crystal	space group	system	method	remark	result
diamond cubic Si	Fd-3m	Ag on Si's site, charge -2, spin 1/2, about C1 symmetry, nucleus: Si with 4 Si at 2.36 to 2.37 Å, 5.84 Å from the atom with the most spin	HSE06 hybrid DFT	-	net unpaired spin inside the atomic Voronoi polyhedron 0.040 electrons; s-projected spin magnetization within the atom's PAW sphere 0.003 electrons; PAW-sphere p spin population of the atom 0.009 electrons; d-orbital spin population in the atom's PAW sphere 0.003 electrons
Rb4Au7Sn2	R-3m	r2SCAN-optimized geometry	LAK	-	⟨v_F⟩ 5.37 ×10⁵ m/s
atomic N adsorbed on AlN(0001), with NH2 on three in four of the top Al atoms and NH3 on the rest	-	coverage 1.00 per nm², reacted: N2H2 (with NH2 from the surface, on Al)	RPBE-D3//r²SCAN+rVV10	not checked against measurements; the slab has an unscreened polarization field; other products may be lower	energy of reactive adsorption from the gas phase, negative for exothermic adsorption -2.61 eV
NH3* → NH2* + H* on ethylbenzene-precovered Mo(110) (1.1 molecules/nm²)	-	1.75 nm² cell, PhEt: ethylbenzene	rev-vdW-DF2	this method missed its lab check on clean surfaces' barriers; the clean surface's cell may differ in width	transition-state energy relative to that on the clean surface, both referenced to the gas phase 0.10 eV
amorphous oxide with a metal composition of In:Ga:Zn = 3:1:1	-	Zn atom (bonded to 5 O; to 4 O without the defect; 3.97 Å from the defect) at an O vacancy holding two H (charge +2; as one H on metal and a hydroxyl; the missing O was bonded to 3 In and 1 Ga; nearest metals Ga at 1.7 Å, In at 2.3 Å, In at 2.6 Å, In at 2.9 Å and In at 3.3 Å)	HSE06 on r²SCAN geometries	such values missed their lab check; a learned potential made the glass	⁶⁷Zn NQCC (C_Q) -12.0 MHz
clean TiN(100)	-	reaction MoO2Cl2 → MoO2Cl2* (between the inhibitors) at a full inhibitor layer of butylamine (bound by BuNH2 → C4H10N* + ½ H2; 5.6 per nm²), 1.78 nm² periodic slab model	optB88-vdW//r²SCAN+rVV10	not checked against measurements; the top may be a constrained point on the way into the layer	transition-state energy relative to the separated reactants -0.14 eV; activation energy E_a referenced to the adsorbed state 0.57 eV
a-InGaZnO4 model prepared by cooling at 3 K/ps	-	Ga atom (neighbours O at 1.80, 1.84 and 1.93 Å; H at 1.65 Å; nearest metal Zn at 3.05 Å; 1.65 Å from the defect) at an O vacancy holding one H (charge +1; as H on metal; the missing O was bonded to 1 In, 1 Ga and 2 Zn; nearest metals Ga at 1.9 Å, Zn at 2.1 Å, Zn at 2.5 Å, In at 2.6 Å and Ga at 3.5 Å)	LAK on r²SCAN geometries	such values missed their lab check; a learned potential made the glass	⁷¹Ga quadrupole coupling constant (C_Q) -16.0 MHz; electric field gradient asymmetry parameter 0.18
clean Co(0001)	-	F atom (in F5Mo; bonded to Mo, and to 2 Co of the surface; one of 2 alike) of the adsorbed product of the step MoF6 → MoF5* + F*, θ = 1.19 nm⁻²	r²SCAN on r²SCAN+rVV10 geometries	the product may have lower forms	atoms-in-molecules (AIM) charge on F in the ground state -0.71 e; F Bader charge (core-hole state, incl. hole charge) -0.06 e; Bader electron gain ΔN of the adsorbate in response to core ionization (overestimates the transferred charge) 0.56
silicon carbide (SiC)	P6_3mc	four-layer cubic inclusion on (0001), for the two interfaces together	r2SCAN meta-GGA	not checked against measurements	planar fault energy -69.9 mJ/m²; unrelaxed fault energy -66.2 mJ/m²
amorphous In-Ga-Zn oxide (In:Ga:Zn = 10:1:1)	-	O atom (neighbours In at 2.15 Å (which has 3 O), In at 2.17 Å (5 O), In at 2.19 Å (5 O), In at 2.37 Å (6 O); 2.45 Å from the defect) at an O vacancy (charge 0; the missing O was bonded to 3 In; nearest metals In at 1.5 Å, In at 1.9 Å, In at 2.6 Å, In at 3.0 Å and In at 3.5 Å)	r2SCAN meta-GGA	such values missed their lab check; a learned potential made the glass	¹⁷O C_Q 1.69 MHz; electric field gradient asymmetry parameter 0.38
gaseous GeCl2(NH2)2	-	name: diaminodichlorogermane	ωB97M-V//ωB97X-D3(BJ)	-	Ge 4s contribution to the orbital occupied by the extra electron at the optimized anion geometry 25 %; Cl 3p contribution to the orbital occupied by the extra electron at the optimized anion geometry 25 %; Ge 4p contribution to the orbital occupied by the extra electron at the optimized anion geometry 22 %; N 2p contribution to the orbital occupied by the extra electron at the optimized anion geometry 22 %; residual weight of the relaxed anion's extra-electron orbital after projecting out the occupied free-atom shells 5 %; r.m.s. radius of the attached electron's orbital in the geometry-optimised anion 2.1 Å
O_i in a-In-Zn-O (In:Zn = 2:1)	-	site forming a peroxide in charge state 0, one O bonded to Zn (2.08 Å) and two In (2.18 and 2.44 Å), the other to two In (2.26 and 2.27 Å)	HISS	a learned potential made the glass; not checked against measurements, and a related check on crystals missed; a single hole may be bound too weakly; one site in one model; includes a lasting rearrangement of the glass	transition level ε(0/1-) measured down from the CBM 0.58 eV; transition level ε(1-/2-) measured down from the CBM 1.92 eV; transition level ε(0/1-) measured from the VBM 2.26 eV; transition level ε(1-/2-) measured from the VBM 0.91 eV
isolated neutral Co–In atom pair	-	lowest electronic state found, interaction energy divided by the bare nuclear Coulomb repulsion	scalar-relativistic r²SCAN	not checked against measurements; r2SCAN's free Co atom has a configuration that isn't the lowest in CCSD(T)	screening function at r = 1 Å 0.00792; screening function at r = 1.1 Å 0.00561; screening function at r = 1.2 Å 0.00393; screening function at r = 1.3 Å 0.00270; screening function at r = 1.4 Å 0.00185; screening function at r = 1.5 Å 0.00125
polar Pca2_1 ZrO2(001) slab between the Ta faces of two TaN(111) electrodes shorted together	-	8-cation-layer film, NaCl-type TaN coherently strained to it, single domain, atomically abrupt interfaces, cubic fluorite as the polarization reference	r²SCAN+rVV10	not checked against measurements; an electrode reconstructed	out-of-plane E-field in the film (negative if depolarizing) 3.3 MV/cm
decomposition of MoN(PF3)2* to Mo(PF3)2* + N* on the Mo/N-terminated (001) surface of β-Mo2N	-	-	optB88-vdW//rev-vdW-DF2	this method puts whole depositions too far uphill	Δ_rE for separately adsorbed species -0.35 eV
NH adsorbed on Ir(111) precovered with 7.8 NH per nm²	-	1.03 nm² cell	r²SCAN+rVV10//rev-vdW-DF2	the same calculation in rev-vdW-DF2 missed its lab check on clean surfaces	E_form using NH3 gas and H2 gas as references 0.98 eV; change in E_ads with respect to the pristine surface (positive = less strongly bound) 1.22 eV